DFT results

r²SCAN+rVV10 gives triclinic GaGe₂SbTe₆ (P1) a r2SCAN phonon thermal conductivity in the a direction at room temperature from Boltzmann transport theory of 0.67 W/mK, a phonon thermal conductivity along b at room temperature from r²SCAN Boltzmann transport calculations of 0.65 W/mK, a r2SCAN BTE lattice thermal conductivity along c at room temperature of 0.57 W/mK, a mean free path above which phonons carry half of the heat at room temperature (Boltzmann transport, r²SCAN) of 16.4 nm, an isotope-pure κ_ph at room temperature, averaged over directions (BTE, r2SCAN) of 0.64 W/mK and a four-phonon contribution to the total scattering rate of heat-carrying phonons at room temperature (BTE, r2SCAN) of 17.0 %.